Simulation summary

With DFT-PBEsol, we obtain for PuSi2 (space group I41/amd) (remark: not the ground state) a calculated E_g of 0.00 eV.
Calculations on W3VO8 (space group #71) (-3.6% uniaxial strain along [001], other dimensions held) with DFT-PBEsol yield a total magnetic moment per atom of 0.04 Bohr magnetons per atom.
With optB88-vdW, we obtain for PbRu2La2Si (space group #99) (remark: doubtful: it includes the strain energy of another functional's geometry) a heat of formation of -0.47 eV/atom.
With HSE06+D3, we obtain for RbTaI6 (space group C2/m) a mean atomic volume of 44.5 Å³/atom.
With DFT-PBEsol, we obtain for HgCd2MgTe4 (space group #156) (P3m1 order with 20% unlike pairs) a mean atomic volume of 33.9 Å³/atom.
With DFT-HSE06, we obtain for CoTaSc2 (space group #44) a lowest q = 0 optical phonon frequency ν_opt (minus sign if imaginary) of 100.9 1/cm.
With GFN1-xTB (tight binding), we obtain for Ir8Ge (space group #139) (+3% biaxial strain in the (110) plane) a strain energy of 14.27 meV per atom and an average in-plane stress (tensile positive) of 5.116 GPa.
In experiments on HgO (Pnma), the formation enthalpy is -0.4688 eV/atom (yellow form). Calculations on zinc-blende HgO with DFT-r2SCAN yield a heat of formation of -0.23 eV/atom.
Calculations on C6H14N4O6 (space group P21/c) (+3% biaxial strain in the (100) plane) with rVV10 (remark: doubtful) yield an electron effective mass of 6.55 m_0.
With DFT-PBEsol, we obtain for Nb2Ir2GaBi (space group I-42d) (remark: without LO-TO splitting) a highest optical phonon frequency at Γ of 246 1/cm.
Calculations on MnGe3SSe3 (space group #8) with DFT-PBEsol (remark: not the ground state) yield a crystal density of 5.548 g/cc, a mean NN distance of 2.638 angstrom, a lattice constant a of 12.75 angstrom, a cell length b of 3.854 angstrom, a c-axis length of 6.701 angstrom and a ∠(a, c) of the conventional cell of 99.98 °.
With PET-MAD-S 1.6 (machine-learned potential), we obtain for Zn4SSe3 (space group Pm) an energy difference ΔE with respect to the Pmn21 ordered configuration of 2.960 meV per atom.